Simulation summary

| Formula | Space group | Case | Method | Remark | Result |
|---|---|---|---|---|---|
| SnInAu | P2/m, monoclinic | - | PBEsol | - | electronic density of states near the Fermi level (within about 0.2 eV) 0.369 states/eV per atom; free-carrier plasma energy averaged over all directions 6.925 eV; orientation-averaged ρλ product 11.43 10⁻¹⁶ Ω m² |
| NiMgO<sub>2</sub> | I4<sub>1</sub>/amd, tetragonal | (001) in-plane biaxial strain of -1% | AM05+SOC | not the ground state | electronic density of states near the Fermi level (within about 0.2 eV) 0.418 states/eV per atom; largest single-site spin moment (m<sub>max</sub>) 1.088 μB; largest absolute orbital contribution to an atom's magnetic moment 0.092 μB |
| CrB4 | Immm | -1.6% uniaxial strain along [100] | r2SCAN | - | electronic density of states near the Fermi level (within about 0.2 eV) 0.083 states/eV per atom; strain-induced change in total energy 2.823 meV atom⁻¹; axial stress under uniaxial loading (tensile positive) -7.906 GPa |
| SnCuAu<sub>2</sub> | R3m, rhombohedral | - | LDA | - | electronic density of states near the Fermi level (within about 0.2 eV) 0.348 states/eV per atom; mean Fermi velocity ⟨v<sub>F</sub>⟩ 9.511 10⁵ m/s |
| CoNbGe | P6<sub>3</sub>mc, hexagonal | - | SOGGA11 | - | electronic density of states near the Fermi level (within about 0.2 eV) 0.227 states/eV per atom |
| ZnPtSc | P-62m, hexagonal | - | LDA | - | electronic density of states near the Fermi level (within about 0.2 eV) 0.763 states/eV per atom |
| FeMnB<sub>2</sub> | Amm2, orthorhombic | +4.5% biaxial strain in (001), no Poisson relaxation | r2SCAN | - | electronic density of states near the Fermi level (within about 0.2 eV) 0.303 states/eV per atom; mean Fermi velocity ⟨v<sub>F</sub>⟩ 4.212 10⁵ m/s; spin polarization near the Fermi level -8.35 %; largest single-site spin moment (m<sub>max</sub>) 2.777 μB; strain-induced change in total energy 56.19 meV atom⁻¹; average of the two in-plane principal stresses (tension taken as positive) 21.92 GPa |
| Nb<sub>3</sub>C<sub>2</sub> | C2/m, monoclinic | - | SCAN | - | electronic density of states near the Fermi level (within about 0.2 eV) 0.484 states/eV per atom |
| TiCd | P-6m2, hexagonal | - | r2SCAN | - | electronic density of states near the Fermi level (within about 0.2 eV) 0.686 states/eV per atom; free-carrier plasma energy averaged over all directions 3.544 eV; unscreened plasma energy in the basal plane 4.311 eV; Drude ħω_p (c-axis component) 0.707 eV; orientation-averaged ρλ product 19.43 10⁻¹⁶ Ω m²; in-plane ρλ product 13.17 10⁻¹⁶ Ω m² |
| Al<sub>2</sub>RhNb | P4/mmm, tetragonal | - | PBEsol | - | electronic density of states near the Fermi level (within about 0.2 eV) 0.387 states/eV per atom; shear modulus (VRH average) 88.01 GPa; E<sub>VRH</sub> 226.4 GPa; C<sub>11</sub> 299.8 GPa; C<sub>12</sub> 108.1 GPa; C<sub>13</sub> 137.4 GPa |
| Y4AgAl3 | I4/mmm | - | HISS | - | electronic density of states near the Fermi level (within about 0.2 eV) 0.403 states/eV per atom |
| Ga<sub>3</sub>SrSi | I4mm, tetragonal | at the lattice parameters of SrAl<sub>3</sub>Si | BLYP | doubtful | electronic density of states near the Fermi level (within about 0.2 eV) 0.320 states/eV per atom |
| FeLaGe<sub>3</sub> | I4mm, tetragonal | -2.25% biaxial strain in (001), no Poisson relaxation | r2SCAN | - | electronic density of states near the Fermi level (within about 0.2 eV) 0.451 states/eV per atom; strain-induced change in total energy 15.49 meV atom⁻¹; average of the two in-plane principal stresses (tension taken as positive) -6.218 GPa |
| Ga<sub>3</sub>Pd<sub>2</sub>Ca | P6/mmm, hexagonal | - | BLYP | - | electronic density of states near the Fermi level (within about 0.2 eV) 0.521 states/eV per atom |
| Cu | - | - | HSE06 | - | electronic density of states near the Fermi level (within about 0.2 eV) 0.230 states/eV per atom; mean Fermi velocity ⟨v<sub>F</sub>⟩ 14.39 10⁵ m/s |
| Au<sub>3</sub>Mo | Pmmn, orthorhombic | - | PBEsol+SOC | - | electronic density of states near the Fermi level (within about 0.2 eV) 1.017 states/eV per atom; largest single-site spin moment (m<sub>max</sub>) 0.630 μB; largest absolute orbital contribution to an atom's magnetic moment 0.004 μB |
| Ti4C2SnP | P-6m2 | - | PBEsol | - | electronic density of states near the Fermi level (within about 0.2 eV) 0.331 states/eV per atom; shear modulus (VRH average) 118.2 GPa; E<sub>VRH</sub> 287.4 GPa; C<sub>11</sub> 310.3 GPa; C<sub>12</sub> 89.83 GPa; C<sub>13</sub> 99.63 GPa |
| NiCoAu<sub>2</sub>Ca<sub>2</sub>P<sub>4</sub> | C222, orthorhombic | - | PBEsol | doubtful: the cell isn't fully relaxed | electronic density of states near the Fermi level (within about 0.2 eV) 0.502 states/eV per atom; largest single-site spin moment (m<sub>max</sub>) 0.000 μB |
| Ti4Cd3 | P6/mmm | - | HSE06 | - | electronic density of states near the Fermi level (within about 0.2 eV) 0.684 states/eV per atom; spin polarization near the Fermi level -5.59 %; largest single-site spin moment (m<sub>max</sub>) 0.942 μB |
| Nb2O3 | C2/c | - | LDA | - | electronic density of states near the Fermi level (within about 0.2 eV) 0.303 states/eV per atom |
| LiTlMoF6 | P312 | - | mTASK | - | electronic density of states near the Fermi level (within about 0.2 eV) 0.609 states/eV per atom; spin polarization near the Fermi level 100 %; largest single-site spin moment (m<sub>max</sub>) 1.888 μB |
| Pt<sub>2</sub>LaGe<sub>2</sub> | I4/mmm, tetragonal | - | HSE06 | - | electronic density of states near the Fermi level (within about 0.2 eV) 0.463 states/eV per atom |
| Sn7C | Pm | - | LDA (VWN) | - | electronic density of states near the Fermi level (within about 0.2 eV) 0.233 states/eV per atom |
| CuAgSb<sub>2</sub> | Amm2, orthorhombic | - | LDA | - | electronic density of states near the Fermi level (within about 0.2 eV) 0.389 states/eV per atom; mean Fermi velocity ⟨v<sub>F</sub>⟩ 7.185 10⁵ m/s |